crystal & space group & case & theory & remark & result \\
\hline
Al1 Ga2 P1 Sb2 & I-4m2 & neutral Al vacancy, 30-atom cell, chemical potentials of the pure elements & r2SCAN & - & defect formation energy 2.38 eV \\
Cl3 Li6 N1 & P-3m1 & (11-20) face, 3.6 Å thin film & HSE06 & - & VBM depth below vacuum 3.95 eV \\
Ge1 In1 S3 & - & atomically thin sheet & PBEsol & - & VBM depth below vacuum 6.33 eV \\
S1 Zr1 & P4/nmm & Zr-site Fe, 1 in every 16 substituted & PBEsol & doubtful & net μ_spin per cell 0.737 Bohr magnetons \\
AgCu3 & Imma & (001) surface, 14.8 Å film & r2SCAN & - & surface energy γ 1.12 J m⁻² \\
Na4TlI5 & Immm & (010) surface, 6.6 Å film & PBEsol & - & surface energy γ 0.09 J m⁻² \\
ScZrTiAl & P4/nmm & neutral Zr vacancy, 32-atom cell & r2SCAN & - & density of states within about 0.4 eV of the Fermi energy 1.052 states/eV per atom \\
Cu2 Mo1 Te4 & I-4 & neutral Mo-on-Cu antisite defect, simulation box of 35 atoms & HSE06 & - & calculated largest eigenvalue gap in the neighborhood of the Fermi level 0.744 eV; calculated energy gap between occupied and unoccupied states 0.744 eV; net μ_spin per cell 1 Bohr magnetons; maximum atom-resolved spin moment 0.800 Bohr magnetons \\